When VWSe₂Te₂ in No. 156 is calculated with PBEsol (remark: doubtful: it includes the strain energy of another functional's geometry), the E_f is -0.36 eV/atom.
When Au2ZnGeS4 in I-42m is calculated with HSE06, the E_f is -0.29 eV/atom.
When Sc3InAl2N6 in P3m1 is calculated with r²SCAN+SOC, the E_f is -1.46 eV/atom.
We ran GAM on Pt₈Ni₂ZnHg in No. 139 and found that its E_f is -0.08 eV/atom.
We ran r²SCAN+D3(BJ) on K₄SeSO₆ in No. 156 and found that its E_f is -1.78 eV/atom.
When Al₆P₃AsSb₂ in No. 156 is calculated with PBEsol, the E_f is -0.32 eV/atom.
We ran HSE06 on AcLuS3 in Cmcm and found that its E_f is -2.39 eV/atom.
We ran PET-MAD-S 1.6 (machine-learned potential) on InBiTe2 in R3m and found that its E_f is -0.29 eV/atom.
We ran LDA on K₂TiNbO₆ in No. 225 and found that its E_f is -2.76 eV/atom.
When PbSi₃CGe₃ in No. 25 is calculated with LDA, the E_f is 0.30 eV/atom.
We ran LAK on Hf₃ZrO₂S₂ in No. 156 (remark: doubtful: it includes the strain energy of another functional's geometry) and found that its E_f is -1.79 eV/atom.
When Ti₂Au₃ in No. 129 is calculated with PBEsol, the E_f is -0.48 eV/atom.
When CsVS₂ in No. 15 is calculated with PET-OMat-S (machine-learned potential), the E_f is -1.14 eV/atom.
We ran r²SCAN+SOC on SrPd₅ in No. 191 and found that its E_f is -0.39 eV/atom.
When RuZnGaAl in F-43m is calculated with HSE06, the E_f is -0.17 eV/atom.
When KTlH₂F₄ in No. 97 is calculated with LDA, the E_f is -2.18 eV/atom.
When HfTiAsP in P63mc is calculated with PBEsol, the E_f is -1.23 eV/atom.
When Ba₂PtSe in No. 123 is calculated with HSE06 (remark: doubtful: it includes the strain energy of another functional's geometry), the E_f is -1.51 eV/atom.
When Ba₃SrCu₂O₄Se₂ in No. 107 is calculated with SevenNet-0 (machine-learned potential), the E_f is -1.80 eV/atom.
We ran r2SCAN on CaHN in No. 62 and found that its E_f is -0.93 eV/atom.
We ran PBEsol on B₂PAs in No. 115 and found that its E_f is -0.22 eV/atom.
We ran PBEsol on Cs₂Ga₂SeTe₃ in No. 5 and found that its E_f is -0.73 eV/atom.
We ran PET-OMat-S (machine-learned potential) on Cd3Mg3S2Se4 in P-3m1 and found that its E_f is -0.86 eV/atom.
When ZrNb₂N in No. 129 is calculated with LDA (remark: doubtful: it includes the strain energy of another functional's geometry), the E_f is -1.02 eV/atom.
When BaCd₂AgSi in No. 107 is calculated with WC, the E_f is -0.33 eV/atom.
When Li₃BiS₄ in No. 121 is calculated with mBEEF (remark: doubtful: it includes the strain energy of another functional's geometry), the E_f is -0.88 eV/atom.
We ran HSE06 on Ta₂RuAlN₂ in No. 129 and found that its E_f is -0.70 eV/atom.
When Al₅PAs₃Sb in No. 44 is calculated with PET-MAD-S 1.6+D3(BJ) (machine-learned potential), the E_f is -0.52 eV/atom.
We ran SevenNet-0 (machine-learned potential) on BaMgB2O5 in C2 and found that its E_f is -2.75 eV/atom.
We ran vdW-DF-cx on Cd₂Si₂PSb₃ in No. 5 (remark: doubtful: it includes the strain energy of another functional's geometry) and found that its E_f is 0.06 eV/atom.
When Ca₂MgAl₂Se₆ in No. 1 is calculated with r2SCAN, the E_f is -1.43 eV/atom.
We ran r2SCAN on Tl₂BaCd₂O₄ in No. 12 and found that its E_f is -1.29 eV/atom.